DFT results

formula & symmetry & functional & net magnetic moment [μB/atom] \\
\hline
Hg$_{5}$TeS$_{4}$ & P3m1 & r2SCAN+rVV10 & 0.0 \\
Sc3Si5 & P-62m & r2SCAN+rVV10 & 0.0 \\
Nb$_{3}$TiC$_{4}$ & Cmmm & GGA-PBEsol & 0.0 \\
Nb$_{2}$TaLi & Cmmm & r2SCAN meta-GGA & 0.0 \\
NiMgGe$_{2}$O$_{6}$ & R3 & r2SCAN+U & 0.0 \\
In$_{2}$GeSe & I$\bar{4}$2d & r2SCAN+rVV10 & 0.0 \\
PtGeSe & Pca2$_{1}$ & rev-vdW-DF2 & 0.0 \\
TaWN & P4/nmm & r2SCAN+rVV10 & 0.0 \\
Ir$_{3}$Lu$_{2}$Si$_{5}$ & Ibam & r2SCAN meta-GGA & 0.0 \\
Nb$_{2}$B & I4/mcm & r2SCAN meta-GGA & 0.0 \\
cubic strontium titanium trioxide & - & HSE06 hybrid DFT & 0.0 \\
RhLi$_{3}$H$_{4}$ & Cmcm & HSE06+D3 & 0.0 \\
BaNbS3 & P63/mmc & r2SCAN meta-GGA & 0.0 \\
CsSbTeO6 & Imma & r2SCANh & 0.0 \\
ZnMg$_{3}$Te$_{4}$ & P$\bar{4}$3m & HSEsol & 0.0 \\
NaLiZnS2 & P3m1 & r2SCAN+rVV10 & 0.0 \\